Simulation summary

[GGA-PBE] LaYAl2O6 (lanthanum yttrium aluminum oxide) in P4/mmm, at a pressure of 2.5 GPa: volumetric strain = -1.231 %
[GGA-PBEsol] Sr2HfSnO6 in P4/mmm, at 7.5 GPa: volumetric strain = -4.012 %
[PBE+D3(BJ)] SnHf2MoS8 (tin hafnium molybdenum sulfide) in P3m1, at a pressure of 8 GPa: volumetric strain = -12.41 %
[LDA] MgZn4S5 in R3m, at 16 GPa: volumetric strain = -13.49 %
[PBE+D3(BJ)] In2SbBi in P4mm, at a pressure of 6 GPa: volumetric strain = -10.63 %
[r²SCAN] GeSiO4 in P-6m2, at a pressure of 4 GPa: volumetric strain = -2.667 %
[GGA-PBEsol] BaPbZr2O6 (barium lead zirconium oxide) in P4/mmm, at a pressure of 6 GPa: volumetric strain = -3.295 %
[GGA-PBEsol] CeRuPO in P4/nmm, at 15 GPa: volumetric strain = -8.990 %
[GGA-PBEsol] Pb2HfZrO6 (lead hafnium zirconium oxide) in P4/mmm, at a pressure of 9 GPa: volumetric strain = -4.526 %
[GGA-PBE] L10 NiFe, at a pressure of 20 GPa: volumetric strain = -8.383 %
[GGA-PBE] Ga5PAs2Sb2 in R3m, at 1.5 GPa: volumetric strain = -2.542 %
[rev-vdW-DF2] SnSiNSb in P3m1, at 2 GPa: volumetric strain = -6.642 %
[GGA-PBEsol] In4GaAs5 (indium gallium arsenide) in R3m, at a pressure of 2 GPa: volumetric strain = -3.175 %
[rev-vdW-DF2] NbReS4 (niobium rhenium sulfide) in P-6m2, at a pressure of 1.5 GPa: volumetric strain = -2.831 %
[GGA-PBEsol] CdZn2SSe2 in P3m1, at a pressure of 1.5 GPa: volumetric strain = -2.206 %
[GGA-PBEsol] RuWCN in P-6m2, at a pressure of 9 GPa: volumetric strain = -2.413 %